Simulation summary

Q: What does r2SCAN meta-GGA give for the Ca-Au-In compound Ca4Au5In [P4/mmm]?
A: The Ca-3d N(EF) per eV per Ca atom is 0.58, the Au-5d N(EF) per eV per Au atom is 0.055, the In-5s N(EF) per eV per In atom is 0.14 and the In-5p N(EF) per eV per In atom is 0.62.

Q: What does r2SCAN meta-GGA give for PdAu6Al2 [C2/m]?
A: The Pd-4d N(EF) per eV per Pd atom is 0.20, the Au-5d N(EF) per eV per Au atom is 0.083 and the Al-3p N(EF) per eV per Al atom is 0.34.

Q: What does r2SCAN meta-GGA give for hafnium nickel germanide (HfNiGe) [Pnma]?
A: The Hf-5d N(EF) per eV per Hf atom is 0.16, the Ni-3d N(EF) per eV per Ni atom is 0.15, the Ge-4s N(EF) per eV per Ge atom is 0.001 and the Ge-4p N(EF) per eV per Ge atom is 0.040.

Q: What does r2SCAN meta-GGA give for the Mg-Hf-Pt compound Mg3HfPt4 [Pmma]?
A: The Hf-5d N(EF) per eV per Hf atom is 0.51 and the Pt-5d N(EF) per eV per Pt atom is 0.12.